{"compound": "Si–Br bond-breaking reaction in water between HF and the SiH2(SiH3)–Br cluster model of halogen-etched Si", "system": "plus 3 explicit H2O, etchant conc. 1 M, proceeding associatively", "method": "ωB97M-V/SMD//B3LYP-D4", "remark": "this method missed its lab check; no saddle was found, so a constrained structure stands in for it", "electronic energy change from the isolated reactants to transition state 2 (Si-Br bond dissociation) [kJ mol⁻¹]": -58.8}
{"compound": "oxidation of the Si–Ge bond in Si(GeH3)2(OH)-GeH3 (a cluster model of SiGe) by aqueous H2O2 in the presence of HCl", "system": "1 mol dm⁻³ preassociated etchant, 3 further water molecules treated explicitly, oxidation in more than one elementary step", "method": "ωB97M-V/SMD//B3LYP-D4", "remark": "this method missed its lab check; a structure keeps a stray imaginary mode", "electronic energy of the second transition state relative to the separated reactants (Si-O forms, Ge-O forms, Si-Ge breaks and O-O breaks) [kJ/mol]": 57.9}
{"compound": "oxidative reaction between the HO2⁻ ion and the Si–H bond of SiH(SiH3)F–H (a molecular model of silicon) in aqueous medium", "system": "stepwise oxidation mechanism, 3 additional explicit waters, etchant concentration 1 mol/L", "method": "ωB97M-V/SMD//B3LYP-D4", "remark": "this method missed its lab check; probably too high, as this functional overestimates saddles with a long O-O bond", "TS2 electronic energy relative to separated reactants (H-O forms, Si-H breaks, O-O breaks, H transfer) [kJ mol⁻¹]": -13.3}